Calculated properties

## O vacancy near the interface of SiO$_{2}$ on relaxed Si$_{0.25}$Ge$_{0.75}$(001), 0.0 Å into the amorphous SiO2 from interface 1
DFT-HSE06 results
remark: one site in one model; one charge is only metastable; this method missed its lab check
(0/-1) charge transition level above the VBM of Si$_{0.25}$Ge$_{0.75}$: 3.31 eV
(0/-2) charge transition level above the VBM of Si$_{0.25}$Ge$_{0.75}$: 2.20 eV
(-1/-2) charge transition level above the VBM of Si$_{0.25}$Ge$_{0.75}$: 1.09 eV

## wurtzite zinc(II) oxide (space group P6$_{3}$mc), barium substituting for zinc (BaZn), neutral, 1e20 defects/cm³, averaged over directions
r2SCAN + T-matrix and Boltzmann transport results
remark: this method missed its lab check; may not be converged in the phonon mesh
κ$_{lat}$ at 300 K with the defects modeled as pure mass disorder: 37.2 W/m-K
phonon thermal conductivity at 300 K with defect-induced force-constant changes but no mass difference: 28.1 W/m-K

## γ-InSe in space group R3m with Zn on 2% of its In sites, N(Zn) = 3.4×10²⁰ cm⁻³, bulk layered crystal, periodic array of neutral dopants, site beside 3 Se and 1 In (in its layer's lower half, along z), at the undoped r2SCAN+rVV10 lattice, site symmetry 3m, no spin-orbit coupling
LAK on r2SCAN+rVV10 geometries results
remark: not checked against measurements; another form is close in energy, and other methods may prefer it
Fermi-surface band velocity as a fraction of the undoped band's, corrected for folding by the dopant superlattice: 0.97
fraction of spectral weight remaining in the unfolded band at the Fermi surface (FS): 81 %
site-projected band weight on Zn (Fermi surface): 3.0 %
projected weight of the undoped band on the atom to be replaced, at the Fermi surface: 0.6 %

## monoclinic HfO$_{2}$(001) after amination, bearing bridging NH$_{2}$ at 3.8 nm⁻² and bridging OH at 3.8 nm⁻², band of the antisymmetric N-H stretch of NH2 bonded to two Hf (3 modes per cell) at the reacting site before the step N-H* + HfCl4 → N-HfCl3* + HCl, 1.1 nm² cell
r2SCAN+rVV10 results
remark: such values missed their lab check in r2SCAN+rVV10
intensity-weighted mean harmonic frequency: 3556 cm⁻¹
anharmonic frequency (Morse estimate): 3399 cm⁻¹
harmonic frequency of the deuterated isotopologue (D replacing H): 2617 cm⁻¹

## Al(CH3)2Cp adsorbed on Al/Ru-terminated RuAl(110)
rev-vdW-DF2 results
remark: an adsorbate's ring lies on the surface, and has nearly left its metal; some starts fell apart, so it may be short-lived
ΔZPE of adsorption: -0.06 eV
work function change upon adsorption at one adsorbate per 1.01 nm²: -0.83 eV
largest harmonic frequency of the adsorbed species: 3075 cm⁻¹

## gaseous Te(NH2)(NHtBu), name: amido(tert-butylamido)tellurium
r2SCAN-D4//ωB97X-D3(BJ) results
remark: not checked against measurements; the ion is at best metastable
adiabatic ionization energy: 7.00 eV

## Ru(chd)(CO)3 adsorbed on Ru(0001) precovered with 3.8 CO per nm², 1.59 nm² cell, chd: 1,3-cyclohexadiene
r2SCAN+rVV10//rev-vdW-DF2 results
remark: the same calculation in rev-vdW-DF2 missed its lab check on clean surfaces
adsorption energy E$_{ads}$ (negative = bound): -4.43 eV
ΔE$_{ads}$ relative to the clean surface (positive = weaker adsorption): -0.04 eV

## zinc-blende GaSb (space group F-43m), interstitial Ar, in the growth that favours it most, with chemical potentials relative to the elements of 0 eV for Ar
r2SCAN+rVV10 with HSE06 band edges results
remark: an unsure finite-size correction; a lower state may be missing; not checked against measurements
charge-state 0 formation energy (E$_{F}$ at the VB maximum): 3.17 eV
E$_{form}$ (E$_{F}$ at midgap): 3.17 eV

## zircon-type hafnium orthosilicate, interstitial cobalt ($\mathrm{Co_{i}}$) diffusion, path: the lowest for long-range travel along one line, charge 0
DFT-r2SCAN results
remark: a rival form or path lies close; the supercell may bias an open shell's anisotropy; not checked against measurements
slope of migration energy vs. tensile biaxial strain in the (001) plane: -58 meV/%
(∂E$_{m}$/∂ε)_min over orientations, uniaxial stress along [100], tension positive: -42 meV/%
highest change in migration barrier per unit tensile strain over all orientations, uniaxial stress along [100]: -13 meV/%

## amorphous In-Ga-Zn-O (In:Ga:Zn = 5:1:6), nearest metal to an H on metal at an O vacancy holding one H (charge +1)
HSE06 on r2SCAN geometries results
remark: such values missed their lab check; a learned potential made the glass; some sites include a lasting rearrangement of the glass
zinc-67 quadrupolar coupling magnitude C_Q averaged across 8 sites where the atom is zinc: 17.3 MHz
minimum magnitude of the ⁶⁷Zn quadrupolar coupling constant C_Q over 8 sites where that atom is Zn: 10.7 MHz
max abs(C_Q) of ⁶⁷Zn over 8 sites where the atom is Zn: 26.2 MHz
site-to-site variation in the absolute ⁶⁷Zn quadrupole coupling constant C_Q (1σ, 8 zinc sites): 5.1 MHz

## (CH$_{3}$)$_{3}$CNH$_{2}$(ads) → CH$_{3}$C(CH$_{2}$)(CH$_{3}$)NH$_{2}$(ads) + H(ads) on MeCp-covered Rh(111) (1.9 MeCp/nm²), 1.57 nm² cell
rev-vdW-DF2 results
remark: this method missed its lab check on clean surfaces' barriers; the clean surface's cell may differ in width
transition-state destabilisation relative to the clean surface, both energies referenced to the gas (positive = less stable): 0.38 eV

## crystalline BAs (F-43m) containing 3.12 O_As impurities per hundred As sites (1.1×10²¹ cm⁻³), periodic array of neutral dopants, at the undoped r2SCAN lattice, site symmetry mm2, no spin-orbit coupling
DFT-r2SCAN results
remark: not checked against measurements
computed band gap E$_{g}$ of the undoped host: 1.368 eV